| compound | space group | case | method | remark | result |
|---|---|---|---|---|---|
| Sc<sub>2</sub>InN<sub>3</sub> | I4/mmm, no. 139 | -1.5% biaxial strain in the (001) plane | DFT-PBE | - | frequency of the lowest Γ-point optical mode (negative values denote imaginary frequencies) 133.8 cm-1 |
| RuPdIr<sub>2</sub>Ge<sub>4</sub> | Pm, no. 6 | - | SevenNet-0 (machine-learned potential) | doubtful: it relaxed to a cell whose proportions differ from the given one's by over 8% | frequency of the lowest Γ-point optical mode (negative values denote imaginary frequencies) 47.90 cm-1 |
| ZnAl<sub>2</sub>Se<sub>4</sub> | I-4, no. 82 | -2% uniaxial strain along [001] | DFT (r2SCAN) | - | frequency of the lowest Γ-point optical mode (negative values denote imaginary frequencies) 85.64 cm-1 |
| Al<sub>2</sub>NP | P3m1, no. 156 | - | DFT-PBE | - | frequency of the lowest Γ-point optical mode (negative values denote imaginary frequencies) 148.5 cm-1 |
| PtAl3 | P4/mmm | - | DFT-PBE | - | frequency of the lowest Γ-point optical mode (negative values denote imaginary frequencies) 74.62 cm-1 |
| Al<sub>3</sub>P<sub>2</sub>As | P3m1, no. 156 | - | DFT-PBEsol | - | frequency of the lowest Γ-point optical mode (negative values denote imaginary frequencies) 74.25 cm-1; one-third of the trace of the high-frequency dielectric tensor 8.708 |
| ordered HfSn<sub>0.75</sub>Ge<sub>0.25</sub> | P-43m, no. 215 | - | MACE-MPA-0 (machine-learned potential) | - | frequency of the lowest Γ-point optical mode (negative values denote imaginary frequencies) -39.15 cm-1 |
| GaAs | P63/mmc | - | DFT (r2SCAN) | - | frequency of the lowest Γ-point optical mode (negative values denote imaginary frequencies) 62.69 cm-1 |
| pyrite-type CdS<sub>2</sub> | - | - | DFT-PBEsol | - | frequency of the lowest Γ-point optical mode (negative values denote imaginary frequencies) 52.01 cm-1; one-third of the trace of the high-frequency dielectric tensor 8.044; static refractive index n(0) averaged over directions 2.836; birefringence (n<sub>e</sub> − n<sub>o</sub>) 0.000 |
| ordered W<sub>0.5</sub>Mo<sub>0.5</sub>O<sub>3</sub> | P4mm, no. 99 | +0.8% uniaxial strain along [100] | DFT-PBE | - | frequency of the lowest Γ-point optical mode (negative values denote imaginary frequencies) -364.1 cm-1 |
| ordered PbS<sub>0.25</sub>Se<sub>0.75</sub> | P4/mmm, no. 123 | -3% uniaxial strain along [001] | PET-OMat-S (machine-learned potential) | - | frequency of the lowest Γ-point optical mode (negative values denote imaginary frequencies) -40.55 cm-1 |
| RuZr<sub>3</sub>Ni<sub>2</sub>Si<sub>3</sub> | P3m1, no. 156 | - | SevenNet-0 (machine-learned potential) | - | frequency of the lowest Γ-point optical mode (negative values denote imaginary frequencies) 72.57 cm-1 |
| Cs<sub>4</sub>CdAsP | R3m, no. 160 | - | DFT (r2SCAN) | - | frequency of the lowest Γ-point optical mode (negative values denote imaginary frequencies) 27.55 cm-1 |
| Cd<sub>2</sub>HgSeTe<sub>2</sub> | I-4m2, no. 119 | - | revPBE+D3(BJ) | - | frequency of the lowest Γ-point optical mode (negative values denote imaginary frequencies) 11.91 cm-1 |
| ordered ZnS<sub>0.5</sub>Se<sub>0.5</sub> | P-4m2, no. 115 | - | DFT-PBEsol | - | frequency of the lowest Γ-point optical mode (negative values denote imaginary frequencies) 69.69 cm-1 |
| GaGeInO4 | R3m | - | SevenNet-0 (machine-learned potential) | - | frequency of the lowest Γ-point optical mode (negative values denote imaginary frequencies) 55.62 cm-1 |
| FeCoF<sub>4</sub> | Cmmm, no. 65 | -2.4% uniaxial strain along [010], other dimensions held | SevenNet-0 (machine-learned potential) | - | frequency of the lowest Γ-point optical mode (negative values denote imaginary frequencies) 36.03 cm-1 |
| SrSnO3 | Pm-3m | on the lattice of SrTiO3 | DFT-PBE | - | frequency of the lowest Γ-point optical mode (negative values denote imaginary frequencies) 125.5 cm-1 |
| Sb<sub>2</sub>Te<sub>3</sub> | R-3m, no. 166 | +0.5% biaxial strain in the (0001) plane | PBE+D3(BJ) | - | frequency of the lowest Γ-point optical mode (negative values denote imaginary frequencies) 51.93 cm-1 |
| L12 Ni3Fe | Pm-3m | at 5 GPa | DFT-PBEsol | - | frequency of the lowest Γ-point optical mode (negative values denote imaginary frequencies) 217.9 cm-1 |
| ordered Ga<sub>1.5</sub>Al<sub>0.5</sub>O<sub>3</sub> | R3, no. 146 | +1.5% uniaxial strain along [0001] | DFT-PBEsol | - | frequency of the lowest Γ-point optical mode (negative values denote imaginary frequencies) 161.1 cm-1; one-third of the trace of the high-frequency dielectric tensor 4.077; static refractive index n(0) averaged over directions 2.019; birefringence (n<sub>e</sub> − n<sub>o</sub>) -0.014 |
| wurtzite HgSe | - | on the lattice of CdSe | DFT-PBE | - | frequency of the lowest Γ-point optical mode (negative values denote imaginary frequencies) 18.93 cm-1 |
| InAl7N8 | Pm | on the lattice of GaAl7N8 | DFT-PBE | - | frequency of the lowest Γ-point optical mode (negative values denote imaginary frequencies) 101.6 cm-1; one-third of the trace of the high-frequency dielectric tensor 4.800; static refractive index n(0) averaged over directions 2.191 |
| Zn<sub>4</sub>SnSiO<sub>8</sub> | I-4, no. 82 | - | rigid-ion Morse (force field) | - | frequency of the lowest Γ-point optical mode (negative values denote imaginary frequencies) 95.32 cm-1 |